Calculated properties

At the r2SCAN-D4//PBE0-D3(BJ) level, the gas-phase reaction Cu(hfac)(vtms) → Cu(hfac) + vtms (hfac: hexafluoroacetylacetonate, vtms: vinyltrimethylsilane, SiC5H12) (remark: not checked against measurements) shows a ΔHr(T = 298 K) of 215.1 kJ mol⁻¹.

According to r2SCAN-D4//ωB97X-D3(BJ), the gas-phase dissociative ionization e⁻ + MgCp → Mg + Cp⁺ + 2 e⁻ (remark: not checked against measurements) has an Eth (thermochemical, 0 K) of 10.33 eV.

According to DFT (r2SCAN), interstitial B paired with interstitial O in aluminium (Fm-3m) (supercell of 108 sites, d(B–O) = 5.19 Å, no host neighbors in common, CN(B–Al) = 6, CN(O–Al) = 4) (remark: not checked against measurements) has an E_bind (> 0 attractive, < 0 repulsive) of 0.043 eV.

According to HSE06 on r2SCAN+rVV10 geometries, antipolar orthorhombic (Pbca) ZrO2 with Al on 3.12% of the cation sites and F on 1.56% of the anion sites (stress-free, one quasi-random Zr31AlO63F cell) (remark: not checked against measurements) has an energy relative to the polar o-phase (Pca2_1) of 6.1 meV per formula unit.

At the DFT (r2SCAN) level, a Zn atom (bonded to 3 O; to 4 O without the defect; 3.83 Å from the defect) at an O vacancy (charge 0; the missing O was bonded to 1 In and 2 Zn; nearest metals Zn at 1.6 Å, In at 1.8 Å, Zn at 2.1 Å, Zn at 3.8 Å and In at 4.0 Å) in reduced-density amorphous InGaZnO4 (ρ = 5.24 g cm⁻³) (remark: such values missed their lab check; a learned potential made the glass) shows a zinc-67 quadrupolar coupling C_Q of 54.6 MHz and a ηQ of 0.27.

At the PBE0-D3(BJ) level, the gas-phase reaction SbMe2(NMe2) → SbMe2 + NMe2 shows a R(Sb-N_LG) in the reactant, LG = leaving group of 2.040 Å, a total WMBO to the leaving ligand of 0.84, a relaxed bond force constant k_relaxed for the bond that dissociates of 239 N/m, a net charge on the dissociating ligand in the undissociated reactant from Bader analysis of -0.53 e and a non-ZPE-corrected dissociation energy to fragments in their unrelaxed geometries of 223 kJ mol⁻¹.

At the scalar-relativistic r2SCAN level, a single gas-phase pair of neutral N and Xe atoms (lowest-energy spin-unrestricted solution found) shows a Nα − Nβ at R = 3 Å of 3 and a Nα − Nβ at R = 3.25 Å of 3.

At the ωB97M-V//ωB97X-D3(BJ) level, the gas-phase dissociation RuOF⁻ → RuO⁻ + F (remark: not checked against measurements; a ground state's spin is unsure) shows an energy change on dissociation at 0 K of 5.42 eV.

At the rev-vdW-DF2 level, Ag on Mg(0001) in pseudomorphic registry (remark: the same calculation in r2SCAN+rVV10 missed its lab check on wetting) shows a formation energy per atom of monolayer 1 relative to the unstrained bulk metal (negative = wetting) of 0.09 eV, a formation energy per atom of monolayer 2 relative to the unstrained bulk metal of 0.13 eV, a formation energy per atom of monolayer 3 relative to the unstrained bulk metal of 0.10 eV, a first-monolayer wetting energy per unit area relative to the bulk metal (negative = wetting) of 0.17 J m⁻², an Eb(1 ML) = (E_slab + N E_atom − EML/slab)/N of 2.68 eV and a ΔE_bury per atom (first ML beneath one substrate layer) of -0.30 eV.

At the r2SCAN+rVV10 level, the band of the O-H stretch of weakly hydrogen-bonded OH bonded to Hf and Si (one mode per cell) at the reacting site after the step Hf-O-H* + HfCl4 → Hf-O-HfCl3* + HCl (earlier: HfCl4 binds at O-H and loses Cl as HCl, then H2O replaces the grafted group's Cl with OH, releasing HCl (three times)) on hydroxylated (101) face of α-cristobalite SiO2 with 4.9 OH nm⁻² present as single silanols (1.6 nm² surface cell) (remark: not checked against measurements; the product may have lower forms) shows an out-of-plane IR intensity per cell of 20 km/mol.

At the transition-state theory on r2SCAN+rVV10 level, the reaction C2H5O* + H2 → EtOH + H* at a full inhibitor layer of ethanol (bound by EtOH + OH* → C2H5O* + H2O; 5.4 per nm²) on amorphous Al2O3 surface bearing 7.2 OH groups per nm² (lateral cell area 1.11 nm², under 10 Pa of gas) (remark: this method missed its lab check on layers' densities and losses; one patch of a glass that a learned potential made; the reference surface relaxed to a lower form; the slab has a lower form) shows an Arrhenius activation energy at 250 °C, relative to the adsorbed state of 1.45 eV, a log10 of the pre-exponential factor for the reaction from the adsorbed state in s⁻¹ at 250 °C of 11.3, a lg(k/s⁻¹) for the reaction starting from the adsorbed state, 250 °C of -2.6, a decadic logarithm of the reverse reaction rate constant, k in s⁻¹, at 250 °C of 12.8, a kB T² d ln k_des/dT for the gaseous product at 250 °C of 0.69 eV and a log10 of the prefactor of desorption of the gaseous product in s⁻¹ at 250 °C of 18.1.

According to scalar-relativistic LDA, a single gas-phase pair of neutral Ti and Sb atoms (head-on impact, CM-frame energies, lowest electronic state obtained) (remark: not checked against measurements) has a r_min(E = 1000 eV) of 0.607 Å and a r_min(E = 3000 eV) of 0.422 Å.

At the r2SCAN+rVV10 level, Gd-substituted m-phase Hf0.5Zr0.5O2 (P21/c) with a Gd cation fraction of 6.25% and a compensating O-vacancy fraction of 1.56% (zero stress, one Hf15Zr15Gd2O63 special quasirandom structure (SQS)) shows an ECN(Gd) of 6.8, an average bond length of Gd of 2.294 Å, an ECN(Hf) of 6.6, an average bond length of Hf of 2.124 Å, an ECN(Zr) of 6.6 and an average bond length of Zr of 2.138 Å.

According to r2SCAN+rVV10//rev-vdW-DF2, the reaction cyclo[C(CHC)CHCHCHCH]* → CHCHCHC(CH)CHC* on Ru(0001) precovered with 3.9 O per nm² (supercell area of 1.02 nm²) (remark: not checked against measurements; the layer rearranges into a higher form than its reference, and a lower one may exist) has an energy of reaction with all species adsorbed separately of 0.65 eV.

According to PBE0-D3(BJ)/SMD//B3LYP-D4, the aqueous cleavage of the Ge-N bond of Ge(OH)3-NHGeH3 (a cluster model of germanium oxynitride) by HCl (explicit solvation by 3 extra waters, 1 molar etchant in preassociated form, associative channel) (remark: this method missed its lab check; the change with temperature is unreliable) has a log10 of the reaction rate per bond in 1/s from the Eyring equation at 80 °C with the preassociated etchant complex at 1 M of 6.6.

At the PBEsol ΔSCF on HSE06 geometries level, a Si atom (bonded to 1 O at 1.64 Å, 2 N at 1.77 to 1.79 Å and 1 Si at 2.56 Å; 1.4 Å from the defect's centre; 2.0 Å into the amorphous Si4O5N2 from the interface) at an O vacancy (charge 0; 2.7 Å into the amorphous Si4O5N2 from the interface) in a stack of Si4O5N2 on (001)-oriented Si (remark: atoms' shifts narrowly missed their lab check; one small model of the interface; the frozen core made Si's shifts 12% too large in test molecules; includes this model's interface dipole) shows a ΔEB(Si 2p) referenced to the mean EB inside the Si without the defect of 2.71 eV, a Si 2p ΔBE (initial-state part, ref. mean BE inside the Si without the defect) of 1.62 eV and a final-state contribution to the Si 2p core-level shift relative to the mean line inside defect-free Si of 1.09 eV.

At the optB88-vdW//rev-vdW-DF2 level, MoH2Cp adsorbed on Si-terminated hexagonal MoSi2(10-11) (remark: the same calculation in rev-vdW-DF2 missed its lab check) shows an energy of formation from Mo(s), CH4(g) and H2(g) of 3.68 eV.

According to HSE06 ΔSCF on r2SCAN geometries, P on Si's site next to interstitial N in 4H-SiC (P63mc) (4H polytype, charge 0, on the Si site with 4 C at 1.89 to 1.90 Å, atom: P with 1 N at 1.57 Å and 3 C at 1.79 to 1.81 Å, part of the defect) (remark: such values missed their lab check, which had only other elements) has a ΔEB(P 2p) relative to P_Si (q = +1) of -0.84 eV.

According to r2SCAN molecular dynamics, a recoiling Ge atom in SiGe (F-43m) (bonded to 4 Si, 144-atom cell at 0 K, kicked along [0.32 -0.48 1], 26° from pointing at a bonded neighbour, on a line that passes 1.1 Å from the Si atom 2.2 Å ahead, one trajectory after a recoil of 17.2 eV) has a primary knock-on atom (PKA) kinetic energy Ek at a simulation time of 668.33 fs of 0.57 eV and a primary knock-on atom (PKA) kinetic energy Ek at a simulation time of 996.23 fs of 0.04 eV.

According to hybrid DFT (HSE06), a Si dangling bond (backed by two Si and one Ge, a model of the Pb1 centre) near the interface of SiO2 on Si0.5Ge0.5(001) coherently strained to Si (depth in Si0.5Ge0.5 = 1.0 Å, relative to interface 1) (remark: one site in one model; one charge is only metastable; this method failed its lab check on Si and SiC) has a +1/0 trap level above the Si0.5Ge0.5 valence band edge of -0.35 eV, a CTL (+1/0) depth below the Si0.5Ge0.5 CBM of 1.09 eV, a (+1/0) charge transition level above the a-SiO2 VBM of 3.64 eV and an EC − Et (+1/0, a-SiO2) of 3.83 eV.

At the DFT (r2SCAN) level, an interstitial oxygen atom (O(i)) in cubic boron nitride shows a nearest-neighbour O–N distance, charge state +1 of 1.29 Å.

According to optB88-vdW//r2SCAN+rVV10, bis(ethylcyclopentadienyl)ruthenium adsorbed on a full inhibitor layer of benzotriazole (bound by benzotriazole + NH2* → C6H4N3* + NH3; 3.4 per nm²), less one molecule per cell, on amorphous Si3N4 with 4.3 NH2 and 4.3 NH per nm² (1.16 nm² cell) (remark: not checked against measurements; one patch of a glass that a learned potential made; the slab has a lower form) has an E_ads of the molecule (negative = bound) of -1.38 eV.

According to DFT (r2SCAN), a Ga atom (neighbours O at 1.86, 1.86, 1.87 and 1.98 Å; H at 1.81 Å; nearest metal In at 2.97 Å; 1.81 Å from the defect) at interstitial H (charge -1; as H on metal; nearest metals Ga at 1.8 Å, In at 1.9 Å, In at 2.7 Å, Ga at 2.9 Å and Ga at 3.4 Å) in amorphous In-Ga oxide (In:Ga = 1:2) (remark: not checked against measurements; a learned potential made the glass; usually not the lowest form at this charge; without the cell's charged background, about 0.2 eV higher per unit of positive charge; with the core hole its sign may differ) has a Ga 1s XPS binding energy shift (initial-state approximation) referenced to the mean of all Ga sites in the defect-free film of -0.42 eV and a Ga 1s binding energy shift in the initial-state approximation, relative to the same atom without the defect of -0.13 eV.

At the transition-state theory on optB88-vdW//r2SCAN+rVV10 level, the reaction BCl3 → BCl2* + Cl* on amorphous HfO2 surface bearing 6.7 OH groups per nm² (lateral cell area 1.19 nm², under 10 Pa of gas) (remark: r2SCAN+rVV10 missed its lab check on sticking probabilities; includes a surface proton's move; one patch of a glass that a learned potential made; other bonds change too; the product can fall back, so it assumes a further step that takes 1 s) shows a log10 of the net rate per site in s⁻¹ at 150 °C, ignoring competing reactions of -0.3, a log10 of the net rate per site in s⁻¹ at 250 °C, ignoring competing reactions of -0.1, a log10 of the net rate per site in s⁻¹ at 350 °C, ignoring competing reactions of 0.0 and a log10 of the net rate per site in s⁻¹ at 450 °C, ignoring competing reactions of 0.1.

At the r2SCAN + Landauer transport level, Si substituting for Al at the Σ3 (111)[1-10] symmetric tilt grain boundary in CsCl-type NiAl (with 7.04 solute atoms per square nanometre) (remark: this method missed its lab check on pure metals' clean boundaries; may not be converged) shows a solute contribution to the specific grain boundary resistance of 0.213 fΩ m², a RA product of 0.913 fΩ m², an average probability of electron reflection of 49.6 % and an area-normalized Landauer conductance of 0.5438 ×10¹⁵ S/m².

When PdCu (Pm-3m) is measured, a = 2.99 Å (CsCl type). According to DFT (r2SCAN), B2 PdCu (Pm-3m) has a unit-cell edge length a of 2.9798 Å.

At the r2SCAN+rVV10 level, parallel-stacked bilayer MoS2 along the AbA BcB → AbA CaC sliding path (anion sites in capitals, lowest plane first, at a biaxial strain of -2%) (remark: not checked against measurements) shows a lattice parameter fixed to that of the isolated monolayer at the same strain of 3.108 Å, a change in the potential step ΔV = V(vacuum above) − V(vacuum below) of 96.4 mV, a 2D switchable OOP polarization (half the absolute change in dipole moment per area) of 0.427 pC/m, an energy per unit area required to separate the layers of 21.98 meV/Å^2, an interlayer sliding barrier of 13.25 meV per unit cell and an activation energy per unit area for layer sliding of 1.584 meV/Å^2.

According to PBE0-D3(BJ)//ωB97X-D3(BJ), the electron-impact fragmentation of Mo(CO)2(PF3) gas into the positive ion Mo(CO)2⁺ and the negative ion PF3⁻ (remark: not checked against measurements) has an Eth (thermochemical, 0 K) of 9.77 eV.

At the RPBE//rev-vdW-DF2 level, the elementary step Mo(CO)3* → Mo(CO)2* + CO* on the Mo/N termination of β-Mo2N(001) (remark: this method puts whole depositions too far uphill; the surface itself rearranges) shows an energy of reaction with all species adsorbed separately of -0.78 eV.

According to HSE06 + Boltzmann transport with a constant mean free path, CaNi2Ge2 (I4/mmm) (r2SCAN lattice parameters and atomic positions) (remark: the same calculation in r2SCAN missed its lab check) has an effective carrier density derived from the magnitude of the averaged Hall coefficient at 295 K of 13.6 ×10²² cm⁻³ and a Hall mobility per nm of mean free path at 295 K of 0.473 cm² V⁻¹ s⁻¹.

According to harmonic transition-state theory on optB88-vdW//rev-vdW-DF2, the reaction NiO(dmap)* → Ni(dmap)* + O* on Ni(111) (dmap: 1-dimethylamino-2-propoxide) (remark: the same calculation in rev-vdW-DF2 missed its lab check on barriers) has a log10(kf/s⁻¹) at 200 °C of 9.6, a log10(kf/s⁻¹) at 300 °C of 10.2, a log10(kf/s⁻¹) at 400 °C of 10.6 and a log10 of the backward rate constant in site⁻¹ s⁻¹ at 300 °C and unit coverages of 11.6.

According to r2SCAN+rVV10//rev-vdW-DF2, Al(CH3CH(CH2)CH3)2Cl adsorbed on Al-terminated RuAl(100) (remark: the same calculation in rev-vdW-DF2 missed its lab check) has an Ead (negative = bound) of -2.17 eV and a ΔEf [Al(s), CH4(g), HCl(g), H2(g) reference] of 2.45 eV.